Simulation summary

(100)-oriented stannite copper iron tin sulphide surface, film 5.4 angstroms in thickness; DFT-r2SCAN (remark: not the ground state); specific surface energy 0.76 J/m^2
(001)-oriented Rb2CdF4 surface in I4/mmm, film 13.8 angstroms in thickness; DFT-r2SCAN; specific surface energy 0.22 J/m^2
(10-10)-oriented Na3Sr3Sb2Bi surface in P-62m, film 7.1 angstroms in thickness; MS1 (remark: doubtful: it includes the strain energy of another functional's geometry); specific surface energy 0.64 J/m^2
(110)-oriented ordered Sr0.5Ca2.5Zn2 surface in P4/mmm, film 10.4 angstroms in thickness; r2SCAN+rVV10 (remark: doubtful: it includes the strain energy of another functional's geometry); specific surface energy 0.70 J/m^2
(110)-oriented Pd2AuAg2In2 surface in C2/m, film 11.3 angstroms in thickness; HSE03 (remark: doubtful: it includes the strain energy of another functional's geometry); specific surface energy 0.99 J/m^2
(110)-oriented Fe4Pd5 surface in I4/mmm, film 11.3 angstroms in thickness; MEAM (force field); specific surface energy 2.16 J/m^2
(110)-oriented MgPt8 surface in I4/mmm, film 11.7 angstroms in thickness; DFT-HSE06 (remark: doubtful: it includes the strain energy of another functional's geometry); specific surface energy 1.94 J/m^2
Nb2Se in C2/m, (100) surface, 20.8 Å film; r2SCAN+SOC (remark: doubtful: it includes the strain energy of another functional's geometry); specific surface energy 0.97 J/m^2
Zr2ZnIn in P4/mmm, (110) surface, 6.4 Å film; DFT (LDA) (remark: doubtful: it includes the strain energy of another functional's geometry); specific surface energy 1.81 J/m^2
(11-20)-oriented In4GaAs3Sb2 surface in R3m, film 4.4 angstroms in thickness; DFT-r2SCAN; specific surface energy 0.37 J/m^2
(100)-oriented Ag5Sn surface in Cmmm, film 8.4 angstroms in thickness; DFT-PBEsol; specific surface energy 0.97 J/m^2
(100)-oriented Cu2MnSiS4 surface in I-42m, film 5.3 angstroms in thickness; WC (remark: doubtful: it includes the strain energy of another functional's geometry); specific surface energy 0.63 J/m^2
Ba2TaS2Se2 in I4/mmm, (100) surface, 4.8 Å film; DFT-PBEsol; specific surface energy 0.52 J/m^2
(010)-oriented silver antimony ditelluride surface in C2/m, film 8.6 angstroms in thickness; DFT-PBEsol; specific surface energy 0.43 J/m^2
(010)-oriented CsCl2 surface in C2/m, film 11.8 angstroms in thickness; HSE03 (remark: doubtful: it includes the strain energy of another functional's geometry); specific surface energy 0.25 J/m^2
(110)-oriented HfTiCu surface in I4mm, film 8.6 angstroms in thickness; r2SCAN+D3(BJ)+SOC (remark: doubtful: it includes the strain energy of another functional's geometry); specific surface energy 2.47 J/m^2